First-principles data

When BaMg2PdPt [No. 107] is calculated with linear response in PBEsol, the electron-phonon coupling constant λ is 0.21.
When ErNb3C4 [No. 166] is calculated with linear response in r2SCAN, the electron-phonon coupling constant λ is 1.18.
When PdAgBe4 [No. 216] is calculated with linear response in PBEsol, the electron-phonon coupling constant λ is 0.33.
We ran linear response in PBEsol on AcH2 [Fm-3m] and found that its electron-phonon coupling constant λ is 0.21.
When NbBi4 [No. 124] is calculated with linear response in PBEsol, the electron-phonon coupling constant λ is 0.56.
When Zr3GaH [No. 221] is calculated with linear response in PBEsol, the electron-phonon coupling constant λ is 0.61.
When Cu2As [P4/nmm] is calculated with linear response in PBEsol, the electron-phonon coupling constant λ is 0.43.
When ScBe5 [P6/mmm] is calculated with linear response in PBEsol, the electron-phonon coupling constant λ is 0.32.
When AuPbBi [No. 216] is calculated with linear response in PBEsol, the electron-phonon coupling constant λ is 0.48.
We ran linear response in r2SCAN on LaPt [No. 63] and found that its electron-phonon coupling constant λ is 0.45.
When Ra3BaPt2 [No. 156] is calculated with linear response in PBEsol, the electron-phonon coupling constant λ is 0.14.
When Pt5AlP [No. 123] is calculated with linear response in PBEsol, the electron-phonon coupling constant λ is 0.15.
We ran linear response in PBEsol on NaCaAu2P2 [No. 164] and found that its electron-phonon coupling constant λ is 0.28.
When YCoBN [No. 129] is calculated with linear response in PBEsol, the electron-phonon coupling constant λ is 0.11.
We ran linear response in r2SCAN on Li2ZnAl [No. 216] and found that its electron-phonon coupling constant λ is 0.32.
We ran linear response in PBEsol on Pt2NbAl [No. 194] and found that its electron-phonon coupling constant λ is 0.52.